Mo3Si (#223), Cl_Si by PBEsol (remark: not checked against measurements) → formation energy relative to that of Cl's most stable site (extreme Mo-rich limit, where a native defect costs no energy) 0.00 eV, formation energy relative to that of Cl's most stable site (extreme Si-rich limit, where a native defect costs no energy) 2.40 eV, formation energy relative to that of Cl's most stable site (chemical potentials midway between their two extremes) 0.53 eV
Zr4Al3 (P6/mmm), off-center substitutional Cl at the Al site by RPBE (remark: not checked against measurements; it's magnetic in only some functionals) → formation energy relative to that of Cl's most stable site (extreme Zr-rich limit, where a native defect costs no energy) 0.00 eV, formation energy relative to that of Cl's most stable site (extreme Al-rich limit, where a native defect costs no energy) 1.15 eV, formation energy relative to that of Cl's most stable site (chemical potentials midway between their two extremes) 0.00 eV
ZrSi2 (#63), substitutional Cl (Cl_Zr) in the off-centre configuration by RPBE (remark: not checked against measurements) → formation energy relative to that of Cl's most stable site (extreme Zr-rich limit, where a native defect costs no energy) 4.48 eV, formation energy relative to that of Cl's most stable site (extreme Si-rich limit, where a native defect costs no energy) 0.04 eV, formation energy relative to that of Cl's most stable site (chemical potentials midway between their two extremes) 2.26 eV
tetragonal Al3Ti (I4/mmm), chlorine atom occupying an aluminum lattice site, D0_22-ordered, aluminum site at Wyckoff 2b by PBEsol (remark: not checked against measurements) → formation energy relative to that of Cl's most stable site (extreme Al-rich limit, where a native defect costs no energy) 0.41 eV, formation energy relative to that of Cl's most stable site (extreme Ti-rich limit, where a native defect costs no energy) 0.00 eV, formation energy relative to that of Cl's most stable site (chemical potentials midway between their two extremes) 0.00 eV
Al3Sc (#221), Cl_i by RPBE (remark: not checked against measurements; a host atom left its site as it relaxed; may not be converged with the cell's size) → formation energy relative to that of Cl's most stable site (extreme Al-rich limit, where a native defect costs no energy) 2.48 eV, formation energy relative to that of Cl's most stable site (extreme Sc-rich limit, where a native defect costs no energy) 2.42 eV, formation energy relative to that of Cl's most stable site (chemical potentials midway between their two extremes) 2.05 eV
Pt2Al3 (P-3m1), off-center substitutional Cl at the Pt site by PBEsol (remark: not checked against measurements) → formation energy relative to that of Cl's most stable site (extreme Pt-rich limit, where a native defect costs no energy) 0.27 eV, formation energy relative to that of Cl's most stable site (extreme Al-rich limit, where a native defect costs no energy) 0.00 eV, formation energy relative to that of Cl's most stable site (chemical potentials midway between their two extremes) 0.00 eV
Al8Mo3 (#12), Cl_i, cell_angle_beta 101 by PBEsol (remark: not checked against measurements; may not be converged with the cell's size) → formation energy relative to that of Cl's most stable site (extreme Al-rich limit, where a native defect costs no energy) 3.28 eV, formation energy relative to that of Cl's most stable site (extreme Mo-rich limit, where a native defect costs no energy) 1.89 eV, formation energy relative to that of Cl's most stable site (chemical potentials midway between their two extremes) 2.06 eV
Al2Y (#227), Cl_i by RPBE (remark: not checked against measurements) → formation energy relative to that of Cl's most stable site (extreme Al-rich limit, where a native defect costs no energy) 2.41 eV, formation energy relative to that of Cl's most stable site (extreme Y-rich limit, where a native defect costs no energy) 1.63 eV, formation energy relative to that of Cl's most stable site (chemical potentials midway between their two extremes) 1.24 eV
Cu3Al (Pmmn, No. 59), Cl incorporated on the Al sublattice, axes labelled so that a is shorter than b by r2SCAN (remark: not checked against measurements) → formation energy relative to that of Cl's most stable site (extreme Cu-rich limit, where a native defect costs no energy) 0.00 eV, formation energy relative to that of Cl's most stable site (extreme Al-rich limit, where a native defect costs no energy) 0.17 eV, formation energy relative to that of Cl's most stable site (chemical potentials midway between their two extremes) 0.00 eV
Zr3Al (Pm-3m), off-center substitutional Cl at the Al site by RPBE (remark: not checked against measurements) → formation energy relative to that of Cl's most stable site (extreme Zr-rich limit, where a native defect costs no energy) 0.00 eV, formation energy relative to that of Cl's most stable site (extreme Al-rich limit, where a native defect costs no energy) 1.00 eV, formation energy relative to that of Cl's most stable site (chemical potentials midway between their two extremes) 0.22 eV
ZrAl (#63), substitutional Cl (Cl_Zr) in the off-centre configuration by PBEsol (remark: not checked against measurements) → formation energy relative to that of Cl's most stable site (extreme Zr-rich limit, where a native defect costs no energy) 2.88 eV, formation energy relative to that of Cl's most stable site (extreme Al-rich limit, where a native defect costs no energy) 0.62 eV, formation energy relative to that of Cl's most stable site (chemical potentials midway between their two extremes) 1.75 eV
CaSi2 (#166), substitutional Cl (Cl_Si) in the off-centre configuration, 6c Si position, closest atom Si at 2.43 Å by r2SCAN (remark: not checked against measurements; it's magnetic in only some functionals; its electronic state is unsure) → formation energy relative to that of Cl's most stable site (extreme Ca-rich limit, where a native defect costs no energy) 0.41 eV, formation energy relative to that of Cl's most stable site (extreme Si-rich limit, where a native defect costs no energy) 1.84 eV, formation energy relative to that of Cl's most stable site (chemical potentials midway between their two extremes) 0.41 eV
cubic IrAl (Pm$\bar{3}$m, cubic), chlorine on the iridium site by PBEsol (remark: not checked against measurements) → formation energy relative to that of Cl's most stable site (extreme Ir-rich limit, where a native defect costs no energy) 0.00 eV, formation energy relative to that of Cl's most stable site (extreme Al-rich limit, where a native defect costs no energy) 0.00 eV, formation energy relative to that of Cl's most stable site (chemical potentials midway between their two extremes) 0.00 eV
W5Si3 (#140), Cl_Si, Si(8h) by PBEsol (remark: not checked against measurements) → formation energy relative to that of Cl's most stable site (extreme W-rich limit, where a native defect costs no energy) 0.00 eV, formation energy relative to that of Cl's most stable site (extreme Si-rich limit, where a native defect costs no energy) 1.81 eV, formation energy relative to that of Cl's most stable site (chemical potentials midway between their two extremes) 0.77 eV
LuSi (Cmcm), off-center Cl on Lu's site by PBEsol (remark: not checked against measurements) → formation energy relative to that of Cl's most stable site (extreme Lu-rich limit, where a native defect costs no energy) 6.17 eV, formation energy relative to that of Cl's most stable site (extreme Si-rich limit, where a native defect costs no energy) 0.00 eV, formation energy relative to that of Cl's most stable site (chemical potentials midway between their two extremes) 2.63 eV
RhSi (#198), Cl_Si by r2SCAN (remark: not checked against measurements) → formation energy relative to that of Cl's most stable site (extreme Rh-rich limit, where a native defect costs no energy) 0.00 eV, formation energy relative to that of Cl's most stable site (extreme Si-rich limit, where a native defect costs no energy) 0.80 eV, formation energy relative to that of Cl's most stable site (chemical potentials midway between their two extremes) 0.00 eV